Simulation summary

Ti7NiSi8 (titanium nickel silicide) (Cm); rVV10 (remark: doubtful: it includes the strain energy of another functional's geometry); E_f: -0.5 eV/atom
ordered BaHf0.5Zr0.5O3 (P4/mmm); SevenNet-l3i5+D3(BJ) (machine-learned potential); E_f: -3.4 eV/atom
BaSrTiPbO6 (F-43m); MACE-MPA-0 (machine-learned potential); E_f: -2.5 eV/atom
BiScO3 (P4mm); LAK (remark: doubtful: it includes the strain energy of another functional's geometry); E_f: -2.5 eV/atom
GdFe9Ge2 (I41/amd); PBE+U; E_f: -0.1 eV/atom
Au5In intermetallic (Pmm2); DFT-PBEsol; E_f: 0.0 eV/atom
Na3AlSiSe (Ima2); SevenNet-0+D3(BJ) (machine-learned potential); E_f: -0.4 eV/atom
PbSrGe2O6 (P4/mmm); SevenNet-0 (machine-learned potential); E_f: -1.8 eV/atom